DFT results

| Compound | Case | Theory | Remark | Result |
|---|---|---|---|---|
| a-SiO2 surface, OH coverage 4.1 nm⁻² | etch step (*O)2Si(OH)2 + H2O(g) → (*O)Si(OH)3 + *OH (H2O breaking the Si-O back bond, with a neighbouring group of the surface as the proton's relay), one Si at the site coordinated before the step to O at 1.60, 1.63, 1.64 and 1.64 Å, 1.45 nm² simulation cell | HSE06-D3(BJ)//r2SCAN+rVV10 | not checked against measurements; one patch of a glass that a learned potential made; one site of one small amorphous model; the surface is metastable, as it has a lower form | adsorption energy before reaction (negative if bound) -0.65 eV; reaction energy (from the separated reactants to the product) -0.14 eV; reaction energy (from the separated reactants to the product, at the best site found) -0.42 eV |
| 2×1-reconstructed Si(001) with rebonded SB steps, otherwise H-terminated | reaction Ga(CH3)3(g) → Ga(CH3)2* + CH3* (dissociative adsorption) at the two atoms of the upper terrace's last dimer (bare Si and bare Si), 4.73 nm² supercell | HSE06-D3(BJ)//r2SCAN+rVV10 | not checked against measurements; a bare dimer is flat rather than buckled in some state | adsorption energy before reaction (negative if bound) -0.76 eV; reaction energy (from the separated reactants to the product) -2.87 eV |
| β-Si3N4(0001) with 6.0 NH2 and 6.0 NH per nm² | etch step (*N)2(*NH)SiF + H2O(g) → (*N)2SiF(OH)···*NH2 (H2O adding across the Si-N back bond (to *NH); biaxially strained by -2%), 1.44 nm² cell | HSE06-D3(BJ)//r2SCAN+rVV10 | not checked against measurements | adsorption energy before reaction (negative if bound) -0.42 eV; reaction energy (from the separated reactants to the product) 0.72 eV |
| H-terminated Ge(111) (one H per surface Ge atom) | etch step (*Ge)3Ge(OH) + HF(g) → (*Ge)2GeF(OH) + *GeH (HF breaking the Ge-Ge back bond), cell area 1.25 nm² | r2SCAN+rVV10 | not checked against measurements; a structure isn't fully relaxed | adsorption energy before reaction (negative if bound) -0.57 eV; reaction energy (from the separated reactants to the product) 0.27 eV |
| Si0.5Ge0.5(100)-(2×1) with one F per dimer atom | etch step (*Si)2(*SiF)GeF + HF(g) → (*Si)2GeF2 + *SiHF (HF breaking the Ge-Si dimer bond), one Ge at the site coordinated before the step to F at 1.74 Å and Si at 2.40, 2.41 and 2.46 Å, 1.22 nm² simulation cell | HSE06-D3(BJ)//r2SCAN+rVV10 | not checked against measurements; one random arrangement of the alloy | adsorption energy before reaction (negative if bound) -0.33 eV; reaction energy (from the separated reactants to the product) -0.60 eV |
| fluorinated alpha-Al2O3(0001), 15.3 F/nm² | ligand transfer F* + TiCl4 → Cl* + TiFCl3, which hands Cl to a top Al atom (originally bonded to 3 O and 3 F), 1.37 nm² supercell | ωB97M-V//r2SCAN+rVV10 | not checked against measurements | adsorption energy before reaction (negative if bound) -0.37 eV; reaction energy (from the separated reactants to the separated products, in the surface's lowest form found) 0.83 eV |